DFT results

Task: estimate the r2SCAN result for Hf3TiC2Se2 [P-3m1].
Answer: calculated energy gap 0.00 eV

Task: estimate the HSE06+D3(BJ) result for C8H7BrO2 [P-1, triclinic] (under an applied pressure of 8 GPa) (remark: doubtful: the cell isn't fully relaxed).
Answer: calculated energy gap 2.87 eV

Task: estimate the PBEsol result for AuGe4GaSb4 [P2, monoclinic] (under an applied pressure of 3 GPa).
Answer: calculated energy gap 0.00 eV

Task: estimate the r2SCAN result for Sc4FeAl3 [P4/mmm] (+2.4% biaxial strain in the (001) plane).
Answer: calculated energy gap 0.00 eV

Task: estimate the HSE06 result for Co2Ti3Al3 [Pmmm] (on the lattice of Co2Cu3Al3).
Answer: calculated energy gap 0.00 eV

Q: What does HSE06 give for Pd3Cu2In2 [R-3m, rhombohedral] (-1% (0001) biaxial strain)?
A: The calculated energy gap is 0.00 eV.

Q: What does HSE06 give for RhHf [Pm-3m]?
A: The calculated energy gap is 0.00 eV.
Experimentally, RhHf (phase not stated) has a band gap of 0 eV (a metal, no gap).

Task: estimate the HSE06+D3 result for C6H6AlIO2 [P-1, triclinic] (under an applied pressure of 0.5 GPa).
Answer: calculated energy gap 3.98 eV

Q: What does HSE06 give for Cd2HfZrN4 [P2/m, monoclinic]?
A: The calculated energy gap is 2.78 eV.

Q: What does LDA give for Sc4C3 [I-43d, cubic] (-0.8% (110) biaxial strain)?
A: The calculated energy gap is 0.24 eV.

Task: estimate the evGW0@r2SCAN result for MgZnSSe [Pm, monoclinic] (-1.6% (001) biaxial strain).
Answer: calculated energy gap 3.76 eV

Q: What does HSE06 give for Mn2FeCoC4 [I-4, tetragonal] (-1.2% uniaxial deformation along [001])?
A: The calculated energy gap is 0.00 eV.

Q: What does PBEsol give for In4AlN2As3 [Cm]?
A: The calculated energy gap is 0.00 eV.

Q: What does PBEsol give for Cu2Ir [Cmcm]?
A: The calculated energy gap is 0.00 eV.

Q: What does PBEsol give for Ga5P2AsSb2 [I-4m2, tetragonal] (-2% (001) biaxial strain)?
A: The calculated energy gap is 0.29 eV.

Task: estimate the HSE06+D3 result for Sn2As2Se5 [P-3m1] (+1.5% shear strain between [1-100] and [0001]).
Answer: calculated energy gap 0.32 eV

Task: estimate the r2SCAN50 result for Ge6TiTe8 [R-3].
Answer: calculated energy gap 2.94 eV

Q: What does LDA give for Al6N4PAs [P3m1, trigonal]?
A: The calculated energy gap is 0.00 eV.

Task: estimate the HSE06 result for MgZnPt6 [Fm-3m] (-0.8% biaxial strain in the (111) plane).
Answer: calculated energy gap 0.00 eV

Task: estimate the vdW-DF2 result for Hf4TiBN4 [I4/m].
Answer: calculated energy gap 0.00 eV

Q: What does HSE06@PBE give for hydrogen bromide phase III?
A: The calculated energy gap is 5.87 eV.

Task: estimate the HSE06 result for ScCu2O4 [I4_1/a, tetragonal] (in the GdCu2O4 lattice).
Answer: calculated energy gap 0.00 eV

Task: estimate the HSE06 result for Bi2SbSe4 [Imma, orthorhombic].
Answer: calculated energy gap 0.00 eV

Q: What does r2SCAN give for SnPb4S3Se2 [I4/mmm, tetragonal]?
A: The calculated energy gap is 0.34 eV.

Q: What does HSE06 give for MoNi3 [R-3m, rhombohedral] (in the MoPd3 lattice)?
A: The calculated energy gap is 0.00 eV.

Task: estimate the HSE06+D3 result for C4H15B11Br6Ge [P-1].
Answer: calculated energy gap 4.95 eV

Task: estimate the HSE06 result for Cs2InH5 [P4/mmm, tetragonal].
Answer: calculated energy gap 2.50 eV

Q: What does M05-2X give for LaCN2F [Cmcm, orthorhombic]?
A: The calculated energy gap is 6.65 eV.

Q: What does HSE06 give for MoPd6Au2 [C2/m, monoclinic]?
A: The calculated energy gap is 0.00 eV.

Task: estimate the r2SCAN result for Ta3Ni4Cu [Pmmm, orthorhombic].
Answer: calculated energy gap 0.00 eV

Task: estimate the HSE06 result for PbGe4SiN8 [I-4, tetragonal] (-0.8% uniaxial deformation along [001]).
Answer: calculated energy gap 2.73 eV

Task: estimate the HSE06 result for PbSn4HgSe6 [P2/m] (+1% biaxial strain in the (010) plane).
Answer: calculated energy gap 0.00 eV